1. Ba4AsBr5 [Immm]: MACE-MPA-0+D3(BJ) (machine-learned potential) (remark: without LO-TO splitting) highest Γ-point phonon frequency 139 cm-1
2. TiV3C2Ge2 [P3m1]: r2SCAN meta-GGA density of electronic states g(E) within roughly 0.4 eV on either side of the Fermi level 0.570 states/eV per atom
3. Ba2MgB2O6 [R-3m], Cl_O, 1 in every 24 substituted: DFT (PBEsol) substitutional energy 5.12 eV
4. W7Co6 [R-3m]: r2SCAN meta-GGA density of electronic states g(E) within roughly 0.4 eV on either side of the Fermi level 0.812 states/eV per atom